HfFe2Ni3 (Imm2) by DFT (r2SCAN) -> mean distance from Ni to its 6 nearest neighbours 2.506 Å
orthorhombic ZrTaCo$_{2}$Ni$_{2}$ (Imm2, orthorhombic) by DFT-PBEsol -> mean distance from Ni to its 6 nearest neighbours 2.380 Å
CoNiPtSi3 (Pm) by DFT (r2SCAN) -> mean distance from Ni to its 6 nearest neighbours 2.400 Å, mean distance from Pt to its 6 nearest neighbours 2.482 Å
Ti3NiAg2Al15 (Cm) by DFT (r2SCAN) -> mean distance from Ni to its 6 nearest neighbours 2.611 Å, mean distance from Ag to its 6 nearest neighbours 2.675 Å